[HSE06] Ca2AlNbO6 (Fm-3m): incompressibility = 193 GPa
[MACE-MPA-0 (machine-learned potential)] Zr4FeCu3 (Pmmm, #47): incompressibility = 116 GPa
[PET-OMAD-S (machine-learned potential)] SrLiAs (P63/mmc, #194): incompressibility = 40 GPa
[PET-MAD-S 1.6 (machine-learned potential)] Ti5Mo3C2N2 (C2, #5): incompressibility = 194 GPa
[r2SCAN] La2PtNi3 (R-3m, #166), on the lattice of Ca2PtNi3: incompressibility = 174 GPa
[PET-OMat-S (machine-learned potential)] Cr6IrRh (Pm-3): incompressibility = 227 GPa
[PET-MAD-S 1.6 (machine-learned potential)] K2SiH6 (Fm-3m, #225): incompressibility = 21 GPa
[PBEsol] CdHgTe2 (P4/mmm): incompressibility = 58 GPa
[MACE-MPA-0+D3(BJ) (machine-learned potential)] TiPd2O6 (P-31m, #162), on the lattice of ZrPd2O6: incompressibility = 135 GPa
[PET-MAD-S 1.6 (machine-learned potential)] Pd7Cd (Fm-3m, #225): incompressibility = 159 GPa
[PET-OMat-S (machine-learned potential)] Rh4Co5Ni (P-6m2, #187): incompressibility = 200 GPa
[r2SCAN] B2 MgLa (Pm-3m): incompressibility = 34 GPa